1. orthorhombic PtGe: revPBE density of electronic states g(E) within roughly 0.2 eV on either side of the Fermi level 0.249 states/eV per atom
2. SnSiTe (space group P4/nmm, No. 129): DFT (PBE) density of electronic states g(E) within roughly 0.2 eV on either side of the Fermi level 0.462 states/eV per atom